Task: estimate the r²SCAN+rVV10 result for adsorbed SiH3(NiPr2) on hydroxylated anatase-TiO2(001), 4.7 terminal OH/nm² (coverage 0.78 per nm², intact) (remark: the real surface's reconstruction is left out).
Answer: adsorbate charge state from Bader charge analysis (net charge, electron gain negative) 0.14 e and adsorption-induced change in vacuum level, ΔE_vac -0.81 eV

Task: estimate the ωB97M-V//r²SCAN+rVV10 result for the reaction Hf-N-H* + BCl3 → Hf-N-BCl2* + HCl (next cycle's ligand exchange; following N-H* + HfCl4 → N-HfCl3* + HCl and then N-HfCl3* + NH3 → N-HfCl2(NH2)* + HCl and then N-HfCl2(NH2)* + NH3 → N-HfCl(NH2)2* + HCl and then N-HfCl(NH2)2* + NH3 → N-Hf(NH2)3* + HCl; the grafted Hf is bonded to one N and two NH2 of the surface) on β-Si3N4 (0001) surface with NH2 and NH densities of 6.0 and 6.0 nm⁻², respectively (1.50 nm² cell) (remark: not checked against measurements).
Answer: adsorption energy of the reactant before it reacts (negative values mean binding) -2.52 eV, reaction energy from separated reactants to separated products -1.78 eV, E(adsorbed products) − E(separated reactants), before desorption -2.27 eV and ΔE_des of the gaseous product 0.49 eV

Task: estimate the r2SCAN result for titanium nitride (TiN) (Fm-3m) (in tension along [210], other stresses relaxed) (remark: past the first instability in r2SCAN).
Answer: separation of the titanium–nitrogen neighbours most extended by the load at 12.5% applied tensile strain 2.328 Å, separation of the titanium–nitrogen neighbours most extended by the load at 15% applied tensile strain 2.380 Å, separation of the titanium–nitrogen neighbours most extended by the load at 17.5% applied tensile strain 2.433 Å and separation of the titanium–nitrogen neighbours most extended by the load at 20% applied tensile strain 2.491 Å

Task: estimate the r2SCAN result for fluorine substituting for oxygen in amorphous gallium zinc oxide with Ga:Zn = 1:2 (charge +1, as a fluoride ion, with F bonded to Ga at 1.88 Å, Zn at 2.09 Å, Zn at 2.39 Å) (remark: a learned potential made the glass).
Answer: maximum harmonic wavenumber ν̃_max of the defect atoms, host held fixed 430 cm^-1 and net Bader charge of that fluorine atom -0.79 e

Task: estimate the r2SCAN result for a Ga atom (bonded to 4 O; 3.66 Å from the defect) at interstitial H (charge -1; as H on metal; nearest metals Zn at 1.7 Å, Ga at 1.7 Å, Ga at 3.1 Å, Ga at 3.4 Å and Zn at 3.5 Å) in In-Ga-Zn oxide (amorphous, 2:2:1 metal atomic ratio) (remark: not checked against measurements; a learned potential made the glass; usually not the lowest form at this charge; without the cell's charged background, about 0.2 eV higher per unit of positive charge; with the core hole its sign may differ).
Answer: Ga 1s binding energy shift in the initial-state approximation, relative to the Ga mean in the pristine film -0.03 eV and initial-state Ga 1s core-level binding energy shift relative to the same atom in the defect-free structure -0.07 eV

Task: estimate the r²SCAN+rVV10 result for single Ir atom on unsupported 1H-phase WSe2 monolayer with one W atom removed (remark: not checked against measurements; leaving the opening costs more).
Answer: activation energy for penetration of the sheet from its lowest-energy site 4.52 eV

Q: What does r²SCAN on r²SCAN+rVV10 geometries give for w-Al0.833Mg0.083Zr0.083N with a 180° domain wall on (10-10) (the zigzag inversion boundary IDB*, one random arrangement of 216 sites) (remark: not checked against measurements; the path didn't fully converge)?
A: The mean areal energy barrier for flat-wall motion over one step is 352 mJ/m².

Q: What does r²SCAN+rVV10 give for the (010) face of Hf0.5Zr0.5O2 in the monoclinic P21/c phase (with water at a chemical potential of -1.0 eV from a free molecule's energy at 0 K, lowest termination found) (remark: not checked against measurements)?
A: The water coverage is 7.5 H2O per nm².

Task: estimate the PBEsol result for tetragonal (P42/nmc) Hf0.5Zr0.5O2 with La on 6.25% of the cation sites and compensating vacancies on 1.56% of the O sites (clamped to the polar phase's (001) plane at -1% biaxial strain, in its own lowest orientation, one quasi-random Hf15Zr15La2O63 cell) (remark: not checked against measurements).
Answer: pseudocubic lattice parameter, shortest axis 5.010 Å, intermediate pseudocubic lattice parameter 5.123 Å and length of the longest pseudocubic cell edge 5.219 Å

Task: estimate the HSE06 on r²SCAN geometries result for an O atom (bonded to 2 In and 1 Ga; 3.42 Å from the defect) at an O vacancy holding one H (charge +1; as H on metal; the missing O was bonded to 1 In, 1 Ga and 1 Zn; nearest metals Zn at 1.8 Å, Ga at 2.2 Å, In at 2.2 Å, Ga at 3.2 Å and Zn at 3.7 Å) in low-density amorphous InGaZnO4 (4.75 g/cm³) (remark: such values missed their lab check; a learned potential made the glass).
Answer: oxygen-17 quadrupolar coupling C_Q 5.79 MHz

Q: What does r2SCAN give for an In atom (with a share of the trapped electrons; neighbours O at 2.13, 2.15, 2.19 and 2.31 Å; nearest metal Zn at 2.72 Å; 4.12 Å from the defect) at interstitial H (charge -1; as a hydroxyl; nearest metals Zn at 2.5 Å, In at 2.6 Å, Zn at 2.6 Å, Zn at 2.9 Å and Zn at 3.0 Å) in amorphous In-Ga-Zn oxide (In:Ga:Zn = 1:1:2) (remark: such values missed their lab check, which had only other elements; a learned potential made the glass; it may ionize in a larger cell; metals trap two of the electrons, and in HSE06 such forms are almost never as stable as charge +1; includes a lasting rearrangement of the glass)?
A: The ¹¹⁵In quadrupolar coupling constant C_Q is -291 MHz and the EFG tensor asymmetry is 0.33.

Task: estimate the optB88-vdW//rev-vdW-DF2 result for the splitting of surface-bound Si2H6 into 2 surface-bound SiH3 fragments on molybdenum(110) with a pre-existing chlorine coverage of 8.9 atoms per nm² (1.12 nm² cell) (remark: the same calculation in rev-vdW-DF2 missed its lab check on clean surfaces' barriers; an adsorbed state may be short-lived; the layer rearranges into a higher form than its reference, and a lower one may exist; only an estimate, as no saddle converged).
Answer: activation energy (Ea) relative to the adsorbed reactant state 1.69 eV

Q: What does ωB97M-V/C-PCM//B3LYP-D4 give for acid hydrolysis of the Si–O bond in the SiO2 cluster model Si(OH)3-OSiH3 by aqueous H3O⁺ (3 further explicit waters, etchant at 1 mol/L, associative path) (remark: this method missed its lab check; probably too high, as the hydronium must stay beside the bond)?
A: The free energy of the pre-reaction complex with respect to the isolated reactants at 25 °C is 25.4 kJ mol⁻¹, the ΔG_TS1 referenced to the separate reactants (Si–O bond making and H transfer, T = 25 °C) is 82.2 kJ mol⁻¹, the ΔG(INT) vs. separated reactants (adduct, 25 °C) is 80.1 kJ mol⁻¹, the Gibbs free energy of TS2 (Si–O bond cleavage with H transfer) relative to the separated reactants at 25 °C is 84.5 kJ mol⁻¹ and the relative free energy of the product complex (PC) at 25 °C, with the sum of the isolated reactants set to zero is 49.9 kJ mol⁻¹.

Q: What does ωB97M-V//ωB97X-D3(BJ) give for loss of neutral OH from RuF2(OH)⁻ to form RuF2⁻ in the gas phase (remark: not checked against measurements; a ground state's spin is unsure)?
A: The 0 K dissociation energy is 2.81 eV.

Task: estimate the r²SCAN+rVV10 on r²SCAN geometries result for cleavage through a sheet of Ni on Cu sites in the (111) plane of Cu (Fm-3m) (4.52 Ni per nm² or 1 per 4 primitive cells of the plane, neutral cell, cut between atomic planes 2.06 Å apart) (remark: the same calculation in r2SCAN missed its lab check).
Answer: change in relaxed work of separation per Ni atom (bulk-to-surface segregation energy, negative if embrittling) 0.27 eV and relaxed (W_sep − W_sep,pure)/W_sep,pure 5.2 %

Q: What does HSE06 on r²SCAN+rVV10 geometries give for layered hexagonal (held flat) Al0.67Sc0.33N with compensating vacancies on 2.08% of the cation sites and compensating vacancies on 2.08% of the N sites (stress-free, one quasi-random Al31Sc16N47 cell) (remark: this method missed its lab check)?
A: The calculated band-gap energy (counting any defect levels) is 2.03 eV.